We ran harmonic transition-state theory on r²SCAN+rVV10//rev-vdW-DF2 on the reaction Ru(CH3C(O)CHC(CH2)O)(acac)* → Ru(acac)* + CH3C(O)CHC(CH2)O* on Ru(10-11) (acac: acetylacetonate) (remark: the same calculation in rev-vdW-DF2 missed its lab check on barriers) and found that its lg(k_fwd/s⁻¹) at 200 °C is -1.1, its lg(k_fwd/s⁻¹) at 300 °C is 1.8 and its lg(k_fwd/s⁻¹) at 400 °C is 3.8.

We ran harmonic transition-state theory on r²SCAN+rVV10//rev-vdW-DF2 on the reaction CHC* → C2* + H* on Mo(111) (remark: the same calculation in rev-vdW-DF2 missed its lab check on barriers) and found that its lg(k_fwd/s⁻¹) at 200 °C is 9.4, its lg(k_fwd/s⁻¹) at 300 °C is 10.1, its lg(k_fwd/s⁻¹) at 400 °C is 10.6 and its lg(k_rev/s⁻¹) at 300 °C, site-normalised, unit coverages is 5.8.